Simulation summary

| Crystal | Space group | System | Theory | Remark | Result |
|---|---|---|---|---|---|
| O dangling bond (backed by one Si) near the interface of SiO2 on the polar faces of 4H-SiC | - | 3.3 Å into the amorphous SiO2 from interface 1, the Si face, (0001), of 4H-SiC against SiO2, total charge 0, reaction: O-H + H′2 → O-H′ + HH′ | RPBE | one path at one site in one model; the same calculation in HSE06 missed its lab check | energy of the initial state relative to the neutral passivated site alone and H2 in the gas 0.38 eV; energy of the transition state relative to the neutral passivated site alone and H2 in the gas 3.47 eV; energy of the final state relative to the neutral passivated site alone and H2 in the gas 0.35 eV |
| BH/Mo(111) adsorption system | - | - | rev-vdW-DF2 | - | shortest bond from adsorbate B to surface Mo 2.12 Å; B-H bond length within the adsorbate 1.21 Å |
| monoclinic hafnium oxide | P2_1/c | Ar at an interstitial site (Ar_i) | HSE06 | the carriers may be the host's own; a lower state may be missing; this method missed its lab check | highest stable charge 2 e; lowest stable charge -1 e |
| TiF2 adsorbed on an aluminum-terminated γ-TiAl(110) slab | - | - | optB88-vdW//rev-vdW-DF2 | the same calculation in rev-vdW-DF2 missed its lab check | formation energy (against Ti(s), HF(g) and H2(g)) -4.16 eV |
| orthorhombic tantalum(V) nitride | - | F at an interstitial site (F_i) | DD-RSH-CAM | the guest may have taken a host atom's site | distance from the F atom to its nearest neighbour, Ta (charge +3) 2.14 Å; distance from the F atom to its nearest neighbour, Ta (charge +1) 2.14 Å |
| Si(CH3)(N(C(CH3)(NCH3))(CH3)) adsorbed on Ir(111) | - | - | rev-vdW-DF2 | - | net Bader charge on the adsorbate 1.02 e; work function change on adsorption (one adsorbate per 1.03 nm²) -2.06 eV; highest harmonic wavenumber of the adsorbate 3089 cm-1 |
| gas-phase dissociative ionization e⁻ + TiCl(OMe) → TiCl⁺ + OCH3 + 2 e⁻ | - | - | B2GP-PLYP-D3(BJ)//ωB97X-D3(BJ) | not checked against measurements | thermochemical threshold energy at 0 K 11.91 eV |
| gaseous FCN | - | name: cyanogen fluoride | r²SCAN-D4//ωB97X-D3(BJ) | not checked against measurements | anion vertical detachment energy 2.58 eV |